Simulation summary

HSE06 ΔSCF gives a Zr atom (bonded to 6 O at 1.99 to 2.47 Å; 2.3 Å from the defect's centre; 1.5 Å into the orthorhombic Hf0.5Zr0.5O2 from the interface) at an O vacancy (charge +2; 0.4 Å into the orthorhombic Hf0.5Zr0.5O2 from the interface) in a stack of (100)-oriented orthorhombic Hf0.5Zr0.5O2 on amorphous SiO2 (remark: atoms' shifts narrowly missed their lab check; one small model of the interface; the alloy is an ordered stand-in) a Zr 3d core-level shift vs. the average line in pristine orthorhombic Hf0.5Zr0.5O2 of 0.91 eV. PBEsol ΔSCF on r2SCAN geometries gives a Cl–vacancy defect pair (Cl_O–Vac_O) in baddeleyite (O2Zr) (charge +1, on the O site with 3 Zr at 2.05 to 2.16 Å, atom: Zr with 5 O at 2.06 to 2.24 Å and 1 Cl at 2.53 Å, 2.1 Å from the defect) (remark: such values missed their lab check, which had only other elements) a change in zirconium 3d binding energy from its perfect-crystal value of -0.51 eV.